First-principles data

* single H atom on the Ru(10-15) surface bearing 2.4 MeC(NMe)2 per nm², 1.69 nm² cell, Me-amd: N,N'-dimethylacetamidinate: rev-vdW-DF2 (remark: this method missed its lab check on clean surfaces) formation energy E_f with respect to gaseous H2 -0.59 eV
* NH2NH adsorbed on Ir(111) precovered with 7.8 CO per nm², 1.03 nm² cell: rev-vdW-DF2 (remark: this method missed its lab check on clean surfaces; the layer rearranges into a higher form than its reference, and a lower one may exist) formation energy ΔEf with respect to gaseous NH3 and H2 0.76 eV, adsorption energy relative to that on the clean surface (positive = destabilized) 0.42 eV
* O vacancy near the interface of SiO2 on Si0.75Ge0.25(110) at the in-plane lattice constant of Si, 3.5 Å into the amorphous SiO2 from interface 1, at a site bonded to 2 Si, Fermi level at the VBM of Si0.75Ge0.25, against O2 molecules: hybrid DFT (HSE06) (remark: one site in one model; not checked against measurements) defect formation energy in charge state 0 5.66 eV
* SiHI2 adsorbed on the CH3-precovered Si-terminated NbSi2(10-12) surface (7.8 CH3/nm²), 1.53 nm² cell: RPBE//rev-vdW-DF2 (remark: the same calculation in rev-vdW-DF2 missed its lab check on clean surfaces; the surface itself rearranges; the layer rearranges into a higher form than its reference, and a lower one may exist; an adsorbate has partly split; may include a further rebuilding of the surface) formation energy relative to HI(g), SiH4(g) and H2(g) 0.10 eV
* Zn(C2H5)* on Pt(111): r2SCAN+rVV10//rev-vdW-DF2 (remark: the same calculation in rev-vdW-DF2 missed its lab check) ΔEf (vs. Zn(s), CH4(g), H2(g)) 0.21 eV
* Ru(CH2C(CH)CH2) adsorbed on Al/Ru-terminated RuAl(110): rev-vdW-DF2 (remark: this method missed its lab check) ΔEf (vs. Ru(s), CH4(g), H2(g)) 4.35 eV
* SiCl3 on Si-terminated Mo3Si(110) with 14.8 F atoms per nm² preadsorbed, 1.35 nm² cell: r2SCAN+rVV10//rev-vdW-DF2 (remark: the same calculation in rev-vdW-DF2 missed its lab check on clean surfaces; the surface itself rearranges; the layer rearranges into a higher form than its reference, and a lower one may exist; the layer has a lower arrangement that the search missed; may include a further rebuilding of the surface) formation energy relative to HCl(g), SiH4(g) and H2(g) -2.79 eV, adsorption energy relative to that on the clean surface (positive = destabilized) 0.96 eV
* Al_Si substitutional defect near the SiO2/Al0.25Ga0.75N interface, polar-face model, 2.4 Å into the amorphous SiO2 from interface 1, the metal face, (0001), of Al0.25Ga0.75N against SiO2, at a site bonded to 4 O, Fermi level at the VBM of Al0.25Ga0.75N, against fcc Al and Si: HISS (remark: one site in one model; a hybrid's energy for a metal is a doubtful reference; not checked against measurements) defect formation energy in charge state +1 1.95 eV, defect formation energy in charge state 0 2.60 eV, defect formation energy in charge state -1 3.12 eV
* extra In atom at an interstitial site near the amorphous HfO2/amorphous In3GaZn2O8 interface, 0.5 Å into the amorphous HfO2 from interface 1, bonded to 5 O at charge +3, bonded to 5 O + 1 Zn at charge +1, Fermi level at the VBM of amorphous In3GaZn2O8, against tetragonal In: DFT (r2SCAN) (remark: one site in one model; includes a wider rearrangement of the stack; not converged with the cell's size; not checked against measurements) defect formation energy in charge state +1 0.41 eV
* P_In near the Al2O3/In-terminated InP(001) interface, 3.0 Å into the InP from interface 1, the upper cation-terminated (001) face of InP against Al2O3, at a site bonded to 4 P, Fermi level at the VBM of InP, against black P and tetragonal In: DFT (r2SCAN) (remark: one site in one model; not checked against measurements) defect formation energy in charge state +1 2.08 eV
* Si vacancy defect near the (001) Si/Si2N2O interface, 5.2 Å into the Si from interface 1, at a site bonded to 4 Si, Fermi level at the VBM of Si, against Si: DFT (r2SCAN) (remark: one site in one model; not checked against measurements) defect formation energy in charge state +2 3.82 eV, defect formation energy in charge state 0 3.13 eV
* Al-site Ga near the a-Al2O3/a-InGaZnO4 interface, 0.4 Å into the amorphous Al2O3 from interface 2, at a site bonded to 4 O, Fermi level at the VBM of amorphous InGaZnO4, against α-Ga and fcc Al: hybrid DFT (HSE06) (remark: one site in one model; a hybrid's energy for a metal is a doubtful reference; not checked against measurements) defect formation energy in charge state 0 3.02 eV
* SiH3 on silicon-terminated CoSi2(111) with a pre-existing 1,4-diisopropyl-1,4-diazabutadiene (iPr-DAD) coverage of 0.7 per nm², 1.49 nm² cell, iPr-dad: 1,4-diisopropyl-1,4-diazabutadiene: rev-vdW-DF2 (remark: this method missed its lab check on clean surfaces) formation energy ΔEf with respect to gaseous SiH4 and H2 -0.98 eV
* F_O in low-density a-InGaZnO4 (4.75 g/cm³), mean over sites, Fermi level at the conduction band minimum, against ½F2 and ½O2: HISS (remark: a learned potential made the glass; not checked against measurements; some of its traps are shallow in r2SCAN, and may ionise in a larger cell) formation energy in charge state -1 -0.16 eV
* interstitial Cu near the interface of HfO2/SiO2 on Si(001) (model 2), 2.4 Å into the amorphous SiO2 from interface 3, the second interface of SiO2 with HfO2, bonded to 2 O at charge +1, Fermi level at the VBM of Si, against fcc Cu: HISS (remark: one site in one model; a hybrid's energy for a metal is a doubtful reference; not checked against measurements) defect formation energy in charge state +1 0.90 eV
* N on O's site near the interface of SiO2 on Si(001), 0.3 Å into the Si from interface 2, at a site bonded to 2 Si, Fermi level at the VBM of Si, against N2 molecules and O2 molecules: HISS (remark: one site in one model; not checked against measurements) defect formation energy in charge state 0 4.54 eV, defect formation energy in charge state -1 5.00 eV
* oxygen vacancy near the Al2O3/In0.5Ga0.5As(110) interface, 2.5 Å into the amorphous Al2O3 from interface 2, the lower (110) face of In0.5Ga0.5As against Al2O3, at a site bonded to 3 Al, Fermi level at the VBM of In0.5Ga0.5As, against O2 molecules: hybrid DFT (HSE06) (remark: one site in one model; not converged with the cell's size; not checked against measurements) defect formation energy in charge state +1 5.89 eV, defect formation energy in charge state 0 5.23 eV
* H* on Si-terminated NiSi2(111) with I preadsorbed at a coverage of 6.9 nm⁻², 1.15 nm² cell: r2SCAN+rVV10//rev-vdW-DF2 (remark: the same calculation in rev-vdW-DF2 missed its lab check on clean surfaces) formation energy E_f with respect to gaseous H2 -0.42 eV, adsorption energy relative to that on the clean surface (positive = destabilized) 0.00 eV
* CH3CCH3 adsorbed on Mo/Si-terminated tetragonal MoSi2(110): RPBE//rev-vdW-DF2 (remark: the same calculation in rev-vdW-DF2 missed its lab check) formation energy ΔEf with respect to gaseous CH4 and H2 3.06 eV
* COOH(ads) on Rh(111) (1.9 CH3C5H4/nm² preadsorbed), 1.57 nm² cell: RPBE//rev-vdW-DF2 (remark: the same calculation in rev-vdW-DF2 missed its lab check on clean surfaces) formation energy relative to H2O(g), CH4(g) and H2(g) 2.08 eV
* O vacancy near the polar 4H-SiC/SiO2 interfaces (model 3), 3.1 Å into the amorphous SiO2 from interface 2, the C face, (000-1), of 4H-SiC against SiO2, at a site bonded to 2 Si, Fermi level at the VBM of 4H-SiC, against O2 molecules: HISS (remark: one site in one model; not checked against measurements) defect formation energy in charge state 0 5.56 eV
* single oxygen vacancy near the interface between (100)-oriented orthorhombic Hf0.5Zr0.5O2 and the amorphous Al2O3 beneath it, 0.7 Å into the amorphous Al2O3 from interface 1, at a site bonded to 2 Al + 1 Hf, Fermi level at the VBM of orthorhombic Hf0.5Zr0.5O2, against O2 molecules: HISS (remark: one site in one model; a lower structure may be missing; not checked against measurements) defect formation energy in charge state +2 -3.66 eV